First-principles data

Ge on Al's site next to a vacancy of Al in wurtzite AlN in P63mc (charge +1, spin 3/2, about Cs symmetry, nucleus: Al with 4 N at 1.87 to 1.89 Å, 1.88 Å from the atom with the most spin, mean of 2 alike) was studied in PBEsol on HSE06 geometries (remark: the isotropic part lacks core polarization), where its isotropic ²⁷Al HFCC equals -7.90 MHz and its ²⁷Al anisotropic hyperfine constant b (A∥ = a + 2b) equals 0.34 MHz. Ta at the Al position (TaAl) in corundum (Al2O3) (charge 0, spin 1, about C3 symmetry, nucleus: Al with 6 O at 1.84 to 1.98 Å, 3.57 Å from the atom with the most spin, mean of 3 alike) was studied in PBEsol on HSE06 geometries (remark: the isotropic part lacks core polarization), where its isotropic ²⁷Al HFCC equals 13.8 MHz and its ²⁷Al anisotropic hyperfine constant b (A∥ = a + 2b) equals 0.76 MHz.